Simulation summary

| crystal | symmetry | functional | remark | enthalpy of mixing ΔH_mix from the Cmc21 end members Mg2SiO4 and Zn2SiO4 [meV atom⁻¹] |
|---|---|---|---|---|
| MgZnSiO4 | Cmc21 | LC-ωPBE | doubtful: the cell and its end members may not have kept one structure | 2.706 |
| monoclinic MgZn3Si2O8 | Cm, No. 8 | GGA-PBEsol | doubtful: the cell and its end members may not have kept one structure | 2.343 |